r2SCAN+rVV10 run on (0001) face of ruthenium with 25% of its hcp hollows filled by oxygen in a 2×2 superstructure, surface Ru atom (bonded to 9 Ru, and to Xe of the adsorbate; 1.2 Å below the adsorbate-free surface's top heavy atom) beside reacted XeF2 (split into Xe (on Ru) and 2 × F (on Ru)), 0.99 nm⁻² coverage (remark: other products may be lower) finished: shortest bond length Ru-Ru = 2.57 Å, longest bond length Ru-Ru = 2.71 Å, bond length Ru-Xe (to the adsorbate) = 2.96 Å
RPBE ΔSCF on r2SCAN+rVV10 geometries run on pristine C54 TiSi2(001), Si atom (bonded to 3 H, and to Si and Ti of the surface) of intact adsorbed Si2H6, 0.64 nm⁻² coverage (remark: its lab check passed, but had no case like this; the thin slab distorts; the surface is metastable, as it has a lower form; partly dissociated, with a bond stretched by over 18%; at best metastable, as a reacted form is lower) finished: core-level Si 2p3/2 binding energy (from the Fermi level, calibrated to one measured line) = 99.95 eV, core-level Si 2p3/2 binding-energy shift (relative to the substrate's own line) = 0.87 eV
r²SCAN run on amorphous 2:1:1 indium-gallium-zinc oxide, In atom (bonded to 5 O at 2.11 to 2.27 Å), sample 5, generated by quenching, no defect introduced (remark: such values missed their lab check, which had only other elements; a learned potential made the glass) finished: quadrupole coupling C_Q of ¹¹⁵In = 236 MHz, field-gradient asymmetry η = 0.55
LAK on r2SCAN geometries run on ZnO (space group P63mc) doped with 2.6×10²¹ cm⁻³ Nb (6.25% of the Zn sublattice), periodically repeated neutral dopants, lattice constants fixed at the undoped r2SCAN values, no SOC (remark: the same calculation in HSE06 missed its lab check) finished: optical effective mass along c (undoped host with as many electrons in rigid bands) = 0.567 m_e, optical effective mass perpendicular to c (undoped host with as many electrons in rigid bands) = 0.586 m_e
LC-ωPBE run on trivalent silicon center bonded to one Si and two O atoms near the interface in SiO2-covered Si0.75Ge0.25(110) strained to match Si, 1.4 Å into the amorphous SiO2 from interface 1, total charge 0, reaction: Si• + H2 → Si-H + H (remark: one path at one site in one model; the released atom ends up bonded, not free; the same calculation in HSE06 missed its lab check) finished: forward barrier = 0.80 eV, reverse barrier = 0.70 eV, reaction energy (final less initial state) = 0.09 eV
r2SCAN+rVV10 run on hydroxylated (101) face of α-cristobalite (SiO2) bearing 4.9 Q³ silanols per nm², etch step (*O)2(*S)SiF + HF(g) + HF(g) → (*O)2SiF2 + *SH + HF(g) (HF breaking the Si-S back bond, with a second HF as the proton's relay; S in place of one of the site's O neighbours), in-plane cell area of 1.63 nm² finished: zero-point correction to the activation barrier (from the adsorbed state) = -0.13 eV, zero-point correction to the transition-state energy (relative to the separated reactants) = 0.03 eV, zero-point correction to the co-adsorption energy of both molecules before reaction = 0.16 eV, zero-point correction to the reaction energy (from the separated reactants to the separated products) = 0.05 eV
r²SCAN run on amorphous In2O3 (a-In2O3), O atom (bonded to 3 In; 3.37 Å from the defect) at an O vacancy holding one H (charge +1; as H on metal; the missing O was bonded to 4 In; nearest metals In at 2.2 Å, In at 2.2 Å, In at 2.4 Å, In at 2.6 Å and In at 3.6 Å) (remark: such values missed their lab check; a learned potential made the glass; includes a lasting rearrangement of the glass) finished: quadrupole coupling C_Q of ¹⁷O = 3.17 MHz, field-gradient asymmetry η = 0.65
HSE06 on r2SCAN geometries run on amorphous InGaZnO4 of low density (5.53 g/cm³), O atom (bonded to 1 Ga and 3 Zn; 3.78 Å from the defect) at an O vacancy holding two H (charge +2; as one H on metal and a hydroxyl; the missing O was bonded to 1 In and 2 Ga; nearest metals Ga at 1.7 Å, In at 2.2 Å, Ga at 2.5 Å, Zn at 3.0 Å and Ga at 3.5 Å) (remark: such values missed their lab check; a learned potential made the glass) finished: quadrupole coupling C_Q of ¹⁷O = -1.98 MHz
r²SCAN run on Gd-doped polar orthorhombic ZrO2 (Pca2₁) with Gd on 6.25% of cation sites and charge-compensating vacancies on 1.56% of O sites, ε_biax = -2%, (001) film, one Zr30Gd2O63 SQS, monodomain, axes: 1 long, 3 along P (P = 0 in fluorite) (remark: not checked against measurements) finished: elastic constant C11 = 379 GPa, elastic constant C22 = 392 GPa, elastic constant C33 = 416 GPa, elastic constant C23 = 153 GPa, elastic constant C13 = 126 GPa, elastic constant C12 = 189 GPa
r2SCAN+rVV10//PBE0-D3(BJ) run on gas-phase reaction TaCp(CO)4 → TaCp(CO)3 + CO (remark: not checked against measurements; a ground state's spin is unsure) finished: reaction enthalpy at 298 K = 232.5 kJ/mol
r²SCAN run on amorphous gallium zinc oxide with an atomic Ga:Zn ratio of 1:2, Ga atom (bonded to 4 O; 3.92 Å from the defect) at an O vacancy (charge +2; the missing O was bonded to 4 Zn; nearest metals Zn at 2.1 Å, Zn at 2.4 Å, Zn at 2.5 Å, Zn at 2.9 Å and Ga at 3.0 Å) (remark: not checked against measurements; a learned potential made the glass; includes a lasting rearrangement of the glass; without the cell's charged background, about 0.2 eV higher per unit of positive charge; with the core hole its sign may differ) finished: initial-state Ga 1s binding-energy shift (relative to its element's mean in the defect-free film) = -0.14 eV, initial-state Ga 1s binding-energy shift (relative to the same atom without the defect) = 0.23 eV
HSE06 run on Bi-doped polar orthorhombic Hf0.5Zr0.5O2 (Pca2₁) with Bi on 12.5% of cation sites and charge-compensating vacancies on 3.12% of O sites, stress-free, one Hf14Zr14Bi4O62 SQS, monodomain, 1 = long axis, 3 = polarization direction with fluorite as the nonpolar reference (remark: not checked against measurements) finished: elastic constant C11 = 248 GPa, elastic constant C22 = 332 GPa, elastic constant C33 = 330 GPa, elastic constant C23 = 113 GPa, elastic constant C13 = 71 GPa, elastic constant C12 = 107 GPa
rev-vdW-DF2 run on the reaction cyclo[CH(SiH2)CHCHCHCH]* → (Cp)* + SiH2* on Si-terminated PtSi(011) (axes b < a < c) (remark: not checked against measurements) finished: reaction energy (each species adsorbed separately) = 0.55 eV
RPBE run on nickel monosilicide (#62), MnP-type, b < a < c, uniaxial tension along [110], all other stress components relaxed (remark: not well converged with the k-mesh, so an early peak may not be real) finished: true tensile stress (at 1% tensile strain) = 2.51 GPa, true tensile stress (at 2.5% tensile strain) = 5.73 GPa, true tensile stress (at 5% tensile strain) = 10.2 GPa, true tensile stress (at 6.2% tensile strain) = 12.0 GPa, true tensile stress (at 6.9% tensile strain) = 12.5 GPa, true tensile stress (at 7.5% tensile strain) = 12.8 GPa
HSE06-D3(BJ)//r2SCAN+rVV10 run on amorphous Si3N4 with 4.3 NH2 and 4.3 NH per nm², reaction [C4H10O3Si]H* + RuO4 → [C4H10O3Si]ORuO2(OH)* at a full inhibitor layer of butyltrihydroxysilane (bound by Si(nBu)(OH)3 + NH2* → SiC4H11O3* + NH3; 3.4 per nm²), 1.16 nm² cell (remark: not checked against measurements; its edge-sharing tetrahedra may be unusually reactive; its electronic state is in doubt; one patch of a glass that a learned potential made; the slab has a lower form) finished: transition-state energy (relative to the separated reactants) = 0.41 eV, activation barrier (from the adsorbed state) = 0.82 eV
ωB97X-D3(BJ) run on activated complex through which Ir(CH2CHCH2)(CO)3 and Si2H6 exchange ligands in the gas phase to form IrH(CO)3 and CH2CHCH2SiH2SiH3, step 2 of 2 on the singlet surface finished: Ir-C distance (bond that the reaction breaks) = 2.41 Å, Ir-C Mayer bond order (bond that the reaction breaks) = 0.29, Si-H distance (bond that the reaction breaks) = 2.84 Å, Si-H Mayer bond order (bond that the reaction breaks) = 0.02, Ir-H distance (bond that the reaction forms) = 1.62 Å, Ir-H Mayer bond order (bond that the reaction forms) = 0.78
B2GP-PLYP-D3(BJ)//ωB97X-D3(BJ) run on gas-phase dissociative ionization e⁻ + GaCl2(NEtMe) → GaCl2 + NEtMe⁺ (rearranged) + 2 e⁻ (remark: not checked against measurements) finished: thermochemical threshold energy at 0 K = 8.40 eV
ωB97M-V//ωB97X-D3(BJ) run on the gas-phase dissociative ionization e⁻ + GeCl2Br2 → GeClBr2 + Cl⁺ + 2 e⁻ (remark: not checked against measurements) finished: thermochemical threshold energy at 0 K = 16.66 eV
r2SCAN+rVV10 run on polar orthorhombic (Pca21) ZrO2 with Si on 6.25% of the cation sites and uncompensated vacancies on 1.56% of the O sites, stress-free, one quasi-random Zr30Si2O63 cell finished: mean Bader charge of Si = 3.31 e, mean Bader charge of Zr = 2.65 e, mean Bader charge of O = -1.37 e
r2SCAN+rVV10 run on silicon-rich hydrogenated amorphous silicon nitride (SiN:H) with 13% H (modelled as Si52N56H16), reaction Si-N + H2O → Si-OH + H-N of one molecule with one Si-N bond, at one 1.71 Å bond picked as typical, with the attacked Si bonded to 4 N, and the leaving N to 3 Si at angles of 105° and 117° to the bond, in the product (remark: the glass is a bond-switching model; other bonds change too; the attacked bond doesn't fully break) finished: Bader charge of the attacked Si = 3.12 e, Bader charge of the leaving N = -2.00 e, Bader charge of the molecule's O = -1.49 e, Bader charge of the transferred H = 0.42 e
PBEsol + Landauer transport run on Ru_Al substitution at the Σ3 (112)[1-10] STGB in CsCl-type RuAl, 1.15 at/nm² of solute (remark: the same calculation in r2SCAN missed its lab check on pure metals' clean boundaries; may not be converged) finished: specific resistance added to the clean boundary's = 0.171 fΩ m², specific resistance = 0.793 fΩ m², mean electron reflection probability = 52.0 %, Landauer conductance per area = 0.6556 ×10¹⁵ S/m²
r2SCAN+rVV10 run on rearranged bare (010)-oriented beta-Ga2O3 surface that has adsorbed 5.1 × 10¹⁴ HBr molecules/cm², cell area 1.37 nm² (remark: a rebuilt layer, which a real surface needn't reach) finished: mean Bader charge (added Br bonded to 1 Ga) = -0.55 e, mean Br-Ga bond length (added Br bonded to 1 Ga) = 2.351 Å
ωB97X-D3(BJ) run on gaseous GeH2(iPr)⁺, singlet, cation of: dihydrido(isopropyl)germanium finished: zero-point energy = 2.963 eV
r2SCAN+rVV10 run on tetragonal (P42/nmc) phase of Hf0.5Zr0.5O2 doped with Ga on 6.25% of cation sites, with 1.56% of the O sites vacant for charge compensation, zero external stress, random alloy modelled by one Hf15Zr15Ga2O63 SQS finished: volume per cation site = 33.07 Å³
LDA run on a (001) superlattice of rutile TiO2 and SnO2, 1 and 1 cation planes in turn, stress-free, space group Cmm2, the ideal rutile cell's axes a ≤ b (remark: not checked against measurements; undoped rutile TiO2 comes out much too soft) finished: mean polar displacement of Ti along a = 0.000 Å, mean polar displacement of Ti along b = 0.000 Å, mean polar displacement of Ti along c = 0.094 Å
ωB97M-V//ωB97X-D3(BJ) run on gas-phase dissociation Mn(EtCp)2 → Mn(EtCp) + EtCp (remark: not checked against measurements; a ground state's spin is unsure) finished: bond dissociation energy at 0 K = 3.14 eV
HSE06 on r2SCAN geometries run on amorphous gallium zinc oxide with an atomic Ga:Zn ratio of 1:5, Zn atom (neighbours O at 1.87, 1.94 and 2.02 Å; nearest metal Zn at 2.65 Å; 2.05 Å from the defect) at an O vacancy (charge +1; the missing O was bonded to 1 Ga and 3 Zn; nearest metals Zn at 1.4 Å, Zn at 2.1 Å, Zn at 2.2 Å, Ga at 2.3 Å and Zn at 3.4 Å) (remark: not checked against measurements; a learned potential made the glass; the isotropic part lacks core polarization; this form is never the stable one in HSE06) finished: isotropic ⁶⁷Zn hyperfine coupling = 185 MHz, principal ⁶⁷Zn hyperfine value (smallest in size) = 173 MHz, principal ⁶⁷Zn hyperfine value (middle in size) = 176 MHz, principal ⁶⁷Zn hyperfine value (largest in size) = 207 MHz
ωB97M-V//ωB97X-D3(BJ) run on gas-phase dissociative electron attachment e⁻ + FeCpH(CO)2 → FeH(CO)2 + Cp⁻ (remark: not checked against measurements; the double hybrid and the other functionals disagree; a ground state's spin is unsure) finished: thermochemical threshold energy at 0 K = 2.17 eV
CCSD(T)//ωB97X-D3(BJ) run on ligand-exchange pathway from SiBr4 + SiH2Cl2 to SiBr3Cl + SiH2BrCl in the gas phase (remark: not checked against measurements) finished: reaction enthalpy at 298 K = -0.2 kJ/mol
scalar-relativistic Hartree-Fock run on isolated neutral Sr–Te atom pair, lowest state found, referenced to the free atoms (remark: not checked against measurements) finished: interaction energy (0.3 Å apart) = 11519.8 eV, interaction energy (0.35 Å apart) = 7909.8 eV, interaction energy (0.4 Å apart) = 5455.6 eV, interaction energy (0.45 Å apart) = 3884.8 eV, interaction energy (0.5 Å apart) = 2866.3 eV, interaction energy (0.6 Å apart) = 1673.1 eV
PBE0-D3(BJ)//ωB97X-D3(BJ) run on the gas-phase dissociation HfCl3(NCO) → HfCl3 + NCO (remark: not checked against measurements) finished: bond dissociation energy at 0 K = 5.40 eV
r2SCAN-D4//PBE0-D3(BJ) run on gas-phase reaction Hf(tBu)(NMe2)3 → HfH(NMe2)3 + Me2C=CH2 (remark: not checked against measurements) finished: activation enthalpy at 298 K (one step) = 129.7 kJ/mol